Simulation summary

With r2SCAN+rVV10, we obtain for antipolar o-HfO2 (Pbca) with 6.25% Lu cation substitution compensated by 1.56% vacancies on the O sublattice (clamped to the polar phase's (111) plane at +2% biaxial strain, in its own lowest orientation, one quasi-random Hf30Lu2O63 cell) an effective coordination number around Lu of 6.4, a mean bond length of lutetium atoms of 2.234 Å, an effective coordination number around Hf of 6.7, a mean bond length of hafnium atoms of 2.144 Å, an effective coordination number around O of 3.4 and a mean bond length of oxygen atoms of 2.147 Å.